Simulation summary

Formula  Symmetry  Case  Method  Remark  (Φ_top + Φ_bottom)/2 [eV]
NiAl  Pm3̄m, No. 221  substrate-free layer, 3.04 nm thick, parallel to the (110) plane, 15 atomic layers thick, top surface covered by an ordered nitrogen overlayer at 8.6 atoms nm⁻²  RPBE on rescaled r²SCAN geometries  this method missed its lab check on elements' work functions  5.15